DFT results

| formula | space group | theory | result |
|---|---|---|---|
| La₂CoCuN | No. 123 | r2SCAN | electrons per atom (filled shells, Cu 3d) 9.7; band centre from the Fermi level (filled shells, Cu 3d) -3.07 eV; electrons per atom (filled shells, N 2p) 4.1; band centre from the Fermi level (filled shells, N 2p) -4.30 eV |
| LaCo₂Zn | No. 160 | r2SCAN | electrons per atom (filled shells, La 5d) 2.4; band centre from the Fermi level (filled shells, La 5d) -2.10 eV; electrons per atom (filled shells, La 4f) 0.2; band centre from the Fermi level (filled shells, La 4f) -1.60 eV; electrons per atom (filled shells, Co 3d) 7.8; band centre from the Fermi level (filled shells, Co 3d) -2.45 eV |
| YPt₃Al₂ | No. 194 | r2SCAN | electrons per atom (filled shells, Y 4d) 2.0; band centre from the Fermi level (filled shells, Y 4d) -3.02 eV; electrons per atom (filled shells, Pt 5d) 9.0; band centre from the Fermi level (filled shells, Pt 5d) -3.93 eV; electrons per atom (filled shells, Al 3p) 2.2; band centre from the Fermi level (filled shells, Al 3p) -4.13 eV |
| LiZn(CO₃)(OH) | No. 31 | r2SCAN | electrons per atom (filled shells, Zn 3d) 9.9; band centre from the valence band top (filled shells, Zn 3d) -4.05 eV; electrons per atom (filled shells, H 1s) 0.3; band centre from the valence band top (filled shells, H 1s) -6.23 eV; electrons per atom (filled shells, C 2p) 1.4; band centre from the valence band top (filled shells, C 2p) -6.02 eV |
| SrNiGe₂ | No. 63 | r2SCAN | electrons per atom (filled shells, Ni 3d) 8.9; band centre from the Fermi level (filled shells, Ni 3d) -2.01 eV; electrons per atom (filled shells, Ge 4s) 1.5; band centre from the Fermi level (filled shells, Ge 4s) -8.59 eV; electrons per atom (filled shells, Ge 4p) 3.2; band centre from the Fermi level (filled shells, Ge 4p) -2.77 eV |
| monoclinic ytterbium oxide hydroxide | - | r2SCAN | electrons per atom (filled shells, H 1s) 0.3; band centre from the valence band top (filled shells, H 1s) -6.52 eV |
| PdGeTe | No. 29 | r2SCAN | electrons per atom (filled shells, Te 5s) 1.8; band centre from the Fermi level (filled shells, Te 5s) -11.47 eV; electrons per atom (filled shells, Te 5p) 4.1; band centre from the Fermi level (filled shells, Te 5p) -3.16 eV |
| V₂CrMn | No. 123 | r2SCAN | electrons per atom (filled shells, V 3d) 3.9; band centre from the Fermi level (filled shells, V 3d) -1.68 eV; electrons per atom (filled shells, Cr 3d) 5.2; band centre from the Fermi level (filled shells, Cr 3d) -1.60 eV; electrons per atom (filled shells, Mn 3d) 5.9; band centre from the Fermi level (filled shells, Mn 3d) -2.12 eV |